Computed values

r2SCAN on HSE06 geometries predicts that the (Ga_Hf–W_Hf) defect complex in HZO (space group Pc) (polar orthorhombic phase, Hf and Zr in alternate (001) planes, charge -1, spin 1, about C1 symmetry, nucleus: Zr with 7 O at 2.08 to 2.29 Å, 3.38 Å from the atom with the most spin) (remark: hardly checked against measurements for such a metal; the isotropic part lacks core polarization; in a test radical the isotropic part was over 25% off the all-electron value) has a ⁹¹Zr dipolar hyperfine term T (A∥ = a_iso + 2T) of -0.48 MHz.
HSE gives the (Sc_Zr–H_i) defect complex in baddeleyite (zirconia) (charge -1, spin 1/2, about C1 symmetry, nucleus: Zr with 7 O at 2.13 to 2.26 Å, with the most spin) (remark: hardly checked against measurements for such a metal; this charge is never the stable one; the orbital term is left out, and may be large; the isotropic part lacks core polarization) a ⁹¹Zr dipolar hyperfine term T (A∥ = a_iso + 2T) of -11.3 MHz.
DD-PBE0 on HSE06 geometries predicts that the (Hf_Al–Zr_Al) defect complex in α-alumina (charge -1, spin 1/2, about C1 symmetry, nucleus: Zr with 6 O at 2.08 to 2.23 Å, part of the defect and with the most spin) (remark: hardly checked against measurements for such a metal; the orbital term is left out, and may be large; the isotropic part lacks core polarization) has a ⁹¹Zr dipolar hyperfine term T (A∥ = a_iso + 2T) of 12.3 MHz.
DD-PBE0 on HSE06 geometries gives the (Al_Si–V_O) defect complex in zirconium silicate (space group I4_1/amd) (charge 0, spin 1/2, about Cs symmetry, nucleus: Zr with 7 O at 2.07 to 2.25 Å, 3.69 Å from the atom with the most spin) (remark: the isotropic part lacks core polarization) a ⁹¹Zr dipolar hyperfine term T (A∥ = a_iso + 2T) of -9.76 MHz.